Computed values

compound & symmetry & system & functional & remark & result \\
\hline
ZB indium phosphide & - & O dopant on a P site paired with a C dopant on a P site (O_P–C_P), charge 0, Cs symmetry, local vibrational mode: the 2nd highest of 6 & RPBE at r2SCAN's lattice & the structure may be metastable in r2SCAN & ω_harm (64-site cell, 1 k-point) 518 cm⁻¹ \\
4H-SiC & P63mc & Si on C's site next to a vacancy of C, 4H polytype, charge -1, C1 symmetry, local vibrational mode: the 2nd highest of 2, in a phonon gap & RPBE at r2SCAN's lattice & its lab check passed, but had no case like this & harmonic wavenumber ν̃ 641 cm⁻¹ \\
Q³ α-cristobalite SiO₂(101) surface (4.9 SiOH nm⁻²) & - & band of the umbrella of CH3 bonded to N (6 modes per cell) at the reacting site after the step O-H* + Mo(NMe2)4 → O-Mo(NMe2)3* + HNMe2, simulation cell of 1.6 nm² & r2SCAN+rVV10 & such values missed their lab check in r2SCAN+rVV10; the product may have lower forms & harmonic vibrational frequency (intensity-weighted average) 1425 cm⁻¹; harmonic frequency with H replaced by D 1078 cm⁻¹ \\
bare Rh(111) & - & band of the up-and-down vibration of H bonded to three Rh (one mode per cell) at the reacting site before the step Br* + H* → HBr (earlier: HBr dissociates at a bond to H), 1.0 nm² cell & r2SCAN+rVV10 & such values missed their lab check in r2SCAN+rVV10 & band position (harmonic approximation) 1129 cm⁻¹; harmonic frequency with H replaced by D 799 cm⁻¹ \\
Ru(0001) with no preadsorbed species & - & band of the in-plane vibration of H bonded to three Ru (2 modes per cell) at the reacting site after the step Pt(MeCp)Me3 → C9H15Pt* + H* (Pt(MeCp)Me3 dissociates at a C-H bond of the ring's methyl), simulation cell of 1.0 nm² & rev-vdW-DF2 & such values missed their lab check in r2SCAN+rVV10; the product may have lower forms & harmonic vibrational frequency (intensity-weighted average) 691 cm⁻¹ \\
bare Al(111) & - & band of the bend of CH bonded to two C and Ru (mixed with the C-C stretch of CH bonded to two C and Ru; the highest in wavenumber of 6 such; 2 modes per cell) at the reacting site after the step RuCp2 → Ru(C5H5)* + C5H5*, 1.1 nm² cell & rev-vdW-DF2 & such values missed their lab check in r2SCAN+rVV10; the product may have lower forms & harmonic vibrational frequency (intensity-weighted average) 1397 cm⁻¹ \\
Si₀.₅Ge₀.₅(100) surface with OH on the dimer Si and H on the dimer Ge, in a zigzag pattern along each row & - & band of the bend of OH bonded to Si (mixed with the Si-O stretch of OH bonded to Si; motion of the slab's own bonds; 2 modes per cell) at the reacting site after the step O-H* + SiMe3(NMe2) → O-SiMe3* + HNMe2, simulation cell of 1.2 nm² & rev-vdW-DF2 & one random arrangement of the alloy; the product may have lower forms & harmonic vibrational frequency (intensity-weighted average) 867 cm⁻¹ \\
wurtzite gallium nitride & - & Si dopant on a Ga site paired with a Sc dopant on a Ga site (Si_Ga–Sc_Ga), charge +1, C1 symmetry, local vibrational mode: the 2nd highest of 7, mainly a stretch of N-Si & RPBE at r2SCAN's lattice & - & harmonic wavenumber ν̃ 785 cm⁻¹ \\
cubic gallium arsenide & - & interstitial Li paired with a Mg dopant on a Ga site (Liᵢ–Mg_Ga), charge 0, C2v symmetry, local vibrational mode: the 5th highest of 6, shared by the defect's Mg and Li & r2SCAN meta-GGA & - & harmonic wavenumber ν̃ 322 cm⁻¹; harmonic frequency with ⁶Li replacing ⁷Li at the defect's Li site 325 cm⁻¹; harmonic vibrational wavenumber after ²⁴Mg → ²⁶Mg substitution of the defect Mg atom 314 cm⁻¹ \\
Co(0001) with no preadsorbed species & - & band of the Co-S stretch of S bonded to C and three Co (mixed with the skeletal bend at S bonded to C and three Co; skeletal bend at Co bonded to 9 Co and S; the higher in wavenumber of 2 such; one mode per cell) at the reacting site after the step EtSH → SEt* + H* (EtSH dissociates at a bond to H), simulation cell of 0.8 nm² & DFT (PBEsol) & such values missed their lab check in r2SCAN+rVV10; the product may have lower forms & band position (harmonic approximation) 386 cm⁻¹ \\
tetragonal tin monoxide & - & interstitial H (Hᵢ), charge +1, C1 but nearly Cs symmetry, local vibrational mode: the highest of 3, mainly a stretch of O-H & RPBE at r2SCAN's lattice & the structure may be metastable in r2SCAN & harmonic wavenumber ν̃ 3244 cm⁻¹ \\
amorphous InGaZnO4 with 6.9 OH per nm² & - & band of the bend of OH bonded to Ga and In (one mode per cell) at the reacting site before the step O-H* + SiH3(NiPr2) → O-SiH3* + HNiPr2, 1.2 nm² cell & DFT (PBEsol) & such values missed their lab check in r2SCAN+rVV10; one small patch, and a learned potential made the glass & band position (harmonic approximation) 922 cm⁻¹ \\
hydroxyl-covered (0001) face of alpha-Al₂O₃ with 15.3 bridged OH groups/nm² & - & band of the O-H stretch of OH bonded to two Al (one mode per cell) at the reacting site after the step O-H* + Ru(EtCp)2 → O-Ru(EtCp)* + EtCpH, simulation cell of 1.4 nm² & DFT (PBEsol) & such values missed their lab check in r2SCAN+rVV10; the product may have lower forms & band position (harmonic approximation) 3698 cm⁻¹ \\
Mo(110) with no preadsorbed species & - & band of the symmetric C-H stretch of CH3 bonded to three Mo (one mode per cell) at the reacting site before the step Me* + H* → CH4 (earlier: CH4 dissociates at a bond to H), simulation cell of 1.1 nm² & rev-vdW-DF2 & such values missed their lab check in r2SCAN+rVV10 & band position (harmonic approximation) 2661 cm⁻¹ \\
hexagonal lanthanum oxide & P3̄m1 & F dopant on an O site paired with an Al dopant on a La site (F_O–Al_La), charge +1, at a 6-fold site of O, Cs symmetry, local vibrational mode: the 2nd highest of 4 & RPBE at r2SCAN's lattice & its lab check passed, but had no case like this & ω_harm (70-site cell, 1 k-point) 655 cm⁻¹ \\
alpha-quartz GeO2 & P3121 & Si on Ge's site, charge 0, C2 symmetry, local vibrational mode: the 3rd highest of 10 & RPBE at r2SCAN's lattice & its lab check passed, but had no case like this; may lie within the host's longitudinal optical band & harmonic wavenumber ν̃ 970 cm⁻¹ \\
2H-WS2 & P63/mmc & C on S's site next to C on S's site, 2H polytype, at the measured lattice, charge -2, D3h symmetry, local vibrational mode: the 3rd highest of 5, shared by the defect's C and C & DFT (PBEsol) & - & harmonic wavenumber ν̃ 673 cm⁻¹ \\
2H-molybdenum disulfide & - & S vacancy paired with a C dopant on a S site (V_S–C_S), 2H polytype, at the measured lattice, charge -1, Cs but nearly C3v symmetry, local vibrational mode: the highest of 3 & RPBE & - & harmonic wavenumber ν̃ 715 cm⁻¹ \\
2H-WSe2 & P63/mmc & Mo on W's site next to interstitial H, 2H polytype, at the measured lattice, charge +1, Cs symmetry, local vibrational mode: the 3rd highest of 3 found about its light atoms & DFT (PBEsol) & - & harmonic wavenumber ν̃ 702 cm⁻¹ \\
otherwise clean Si(001)-2×1 & - & band of the Si-H stretch of SiH bonded to Ge and two Si (one mode per cell) at the reacting site after the step SiH2* → SiH* + H* (bridging neighbouring atoms of two dimers in one row (Ge and Ge)), 2.4 nm² cell & r2SCAN+rVV10 & the product may have lower forms & band position (harmonic approximation) 2161 cm⁻¹; Morse-estimated fundamental ν_01 2080 cm⁻¹; harmonic frequency with H replaced by D 1555 cm⁻¹ \\
Si₀.₂₅Ge₀.₇₅(001)-2×1:H (termination intact outside the reaction site) & - & band of the wag of H bonded to B and Si (mixed with the motion of the slab's own bonds; twist of BH2 bonded to two Si; one mode per cell) at the reacting site after the step B2H6(g) → BH3* + BH3(g) (at the two atoms of one dimer (bare Si and bare Si)), simulation cell of 2.5 nm² & DFT (PBEsol) & the product may have lower forms & band position (harmonic approximation) 415 cm⁻¹ \\
2H-aluminum nitride & - & N interstitial paired with a N interstitial (Nᵢ–Nᵢ), charge +2, Cs symmetry, local vibrational mode: the 3rd highest of 4, mainly a stretch of N-N & RPBE at r2SCAN's lattice & - & harmonic wavenumber ν̃ 1155 cm⁻¹ \\
B4 zinc oxide & - & O vacancy paired with a N dopant on an O site (V_O–N_O), charge +2, Cs symmetry, local vibrational mode: the only one & PBEsol at r2SCAN's lattice & its lab check passed, but had no case like this & harmonic wavenumber ν̃ 660 cm⁻¹ \\
β-Si3N4(0001) with 6.0 NH2 and 6.0 NH per nm² & - & band of the symmetric C-H stretch of CH2 bonded to two C (mixed with the C-H stretch of CH2 bonded to two C; one mode per cell) at the reacting site after the step Ru(chd)(CO)3 → Ru(chd)(CO)2* + CO (chd = 1,3-cyclohexadiene), 1.5 nm² cell & DFT (PBEsol) & such values missed their lab check in r2SCAN+rVV10; the product may have lower forms & band position (harmonic approximation) 2909 cm⁻¹ \\